Calculations on Cs2Pa2Se6U in No. 12 with r2SCAN+rVV10 yield a cesium 5p occupation number per atom of 6.0, an occupied Cs 5p band center relative to the Fermi level of -10.16 eV, a protactinium 6d occupation number per atom of 2.4, a protactinium 5f occupation number per atom of 1.9, an occupied Pa 5f band center relative to the Fermi level of -1.05 eV and a uranium 6d occupation number per atom of 2.0.

With r²SCAN, we obtain for HSiTh in No. 63 a formation energy of -0.70 eV atom⁻¹.

With r²SCAN, we obtain for Cr2TeSe2 in Immm a worst-axis resistivity scaling figure of merit ρ0 × λ of 106 ×10⁻¹⁶ Ω m² and a spin polarisation of the current of 100 %.

Calculations on Nd3Pd5Sn5 in No. 12 with r²SCAN yield a tin 5p occupation number per atom of 2.7 and an occupied Sn 5p band center relative to the Fermi level of -2.89 eV.